Q: What does harmonic transition-state theory on RPBE//rev-vdW-DF2 give for the decomposition of *RhCl(PF₃)₂ to *RhCl(PF₃) and *PF₃ on CH₃-modified Rh(211) (CH₃ coverage 7.9 nm⁻²) (1.78 nm² cell) (remark: the layer rearranges into a higher form than its reference, and a lower one may exist; a pose with a barely broken bond is lower; an adsorbed state may be short-lived; the search may have missed a lower arrangement of the layer; only an estimate, as no saddle converged; may be too fast, as any rise to the separated fragments isn't counted; the reactant is unbound in this method, so this means little)?
A: The log₁₀ of the forward rate constant kf (s⁻¹) at 200 °C is 11.7, the log₁₀ of the forward rate constant kf (s⁻¹) at 300 °C is 11.9 and the log₁₀ of the forward rate constant kf (s⁻¹) at 400 °C is 12.1.

Q: What does HSE06 at r²SCAN's lattice give for the Be(In)–O(P) center in zinc blende InP (F4̄3m) (charge 0, C3v symmetry)?
A: The average Be–P bond length (3 bonds of the defect Be, 64-site supercell, single k-point) is 2.169 Å and the average O–In bond length (3 bonds of the defect O, 64-site supercell, single k-point) is 2.188 Å.

Task: estimate the HSE06 on r²SCAN geometries result for interstitial Co in amorphous LaAlO₃ (charge +2, Fermi level at mid-gap, mean over cells' lowest sites) (remark: not checked against measurements; a learned potential made the glass).
Answer: solution energy referenced to the isolated Co atom -3.61 eV

Q: What does RPBE//r²SCAN+rVV10 give for the etch step (*Ge)GeF3 + *Ge-F → *Ge + *Ge + GeF4(g) (GeF4 leaving, with a neighbour's F; once the site has reacted with 2 F2) on Si₀.₅Ge₀.₅(100)-(2×1), with one F on each dimer atom (1.22 nm² cell) (remark: not checked against measurements; one random arrangement of the alloy)?
A: The ΔE_rxn before desorption of the products is 0.36 eV.

Q: What does HSE06 give for Se on Si's site next to interstitial O in diamond cubic Si (Fd-3m) (in its lowest form at each charge)?
A: The transition level ε(+/0) measured from the VBM is 0.94 eV, the pressure coefficient of the (+1/0) transition level relative to the valence band maximum is -9 meV/GPa and the d(EC − ET)/dp, +1/0 level is -8 meV/GPa.

Q: What does PBEsol give for diffusion of the pair of substitutional S and a vacancy on Cu sites along the coincidence interface of Al-terminated θ-CuAl2(001) with TiN(001) (matched at 1:4 surface cells, rotated by 0°, TiN strained by 0.3% and 0.3%) (remark: the same calculation in r2SCAN missed its lab check; an idealized interface; a path might leave an antisite behind; the defect's lowest form includes an antisite, and might come apart; a lower path may exist)?
A: The lowest activation energy for migration along the boundary minus that in the bulk is 0.60 eV and the migration barrier in the easiest direction minus the bulk's, plus the segregation energy is 0.49 eV.

Task: estimate the HSE06 ΔSCF on r²SCAN+rVV10 geometries result for a surface Hf atom (bonded to 5 O, and to F of the adsorbate; 4.0 Å below the adsorbate-free surface's top heavy atom) beside reacted XeF2 (split into Xe (with no bond to the surface) and 2 × F (on Hf)) on amorphous HfO₂ with a surface fluorine density of 6.7 nm⁻² (coverage 0.84 per nm²) (remark: its lab check passed, but had no case like this; one small patch, and a learned potential made the glass; the surface is metastable, as it has a lower form; other products may be lower; less sure for a transition metal in a compound).
Answer: Hf 4f7/2 core-level shift with respect to the substrate line 0.43 eV

Q: What does r²SCAN ΔSCF on r²SCAN+rVV10 geometries give for an N atom (in C6H20AlN3; bonded to 2 C and Al) of reacted Al(NMe2)3 (turned into C6H20AlN3 (with H2 from the slab, on O)) on silanol-terminated α-quartz SiO₂(0001) slab (geminal SiOH: 9.7 nm⁻²) (coverage 0.70 per nm²) (remark: not checked against measurements; other products may be lower)?
A: The N 1s BE shift referenced to N with 2 C and one Al as bonded neighbours in Al(NMe2)3 vapour is 0.42 eV, the initial-state part of the N 1s shift (relative to N bonded to 2 C and Al in gaseous Al(NMe2)3) is 0.90 eV and the final-state (screening) part of the N 1s shift (relative to N bonded to 2 C and Al in gaseous Al(NMe2)3) is -0.48 eV.